Computed values

- thulium nickel borocarbide [I4/mmm], shear strain of +3% between the [001] and [100] directions: GGA-PBE nearest-neighbor distance averaged over all atoms 1.852 Å, d_min(Ni–first shell) 2.077 Å, first-shell Ni bond distance (max.) 2.096 Å
- GaS [R-3m], -1.2% biaxial strain in the (0001) plane: DFT-LDA minimum optical phonon frequency ω_min at the Γ point (imaginary modes negative) 73.01 1/cm